Simulation summary

crystal	space group	system	method	remark	result
GaCo$_{2}$Ir	F$\bar{4}$3m	(110) surface, 8.2 Å thick	PBEsol	-	near-Fermi-level density of states (DOS, window half-width ≈ 0.2 eV) 1.311 states/eV per atom; near-E$_{F}$ spin polarization -65.05 %; highest spin moment of any atom 1.866 μB
Ag$_{5}$Sc$_{4}$Mg	P4/mmm	(110) surface, 9.4 Å thick	r2SCAN+D3(BJ)-ATM	-	near-Fermi-level density of states (DOS, window half-width ≈ 0.2 eV) 0.833 states/eV per atom
ordered Hf$_{0.5}$Zr$_{1.5}$N	Amm2	(010) surface, 7.6 Å thick	r²SCAN	-	near-Fermi-level density of states (DOS, window half-width ≈ 0.2 eV) 0.588 states/eV per atom
AgNiPt$_{2}$	R$\bar{3}$m	(11$\bar{2}$0) surface, 4.1 Å thick	HISS	doubtful: the run may have ended in a false, metastable or unconverged electronic or spin state	near-Fermi-level density of states (DOS, window half-width ≈ 0.2 eV) 0.253 states/eV per atom; near-E$_{F}$ spin polarization -3.28 %; highest spin moment of any atom 1.344 μB